Task: estimate the r2SCAN+rVV10 result for the reaction MgCp2 → Mg(C5H5)* + C5H5* (dissociative adsorption) on bare Ge(100) surface with buckled (asymmetric) dimers ordered p(2×2) (1.28 nm² cell).
Answer: length of the new Mg-Ge bond in the product 2.81 Å and length of the new C-Ge bond in the product 2.05 Å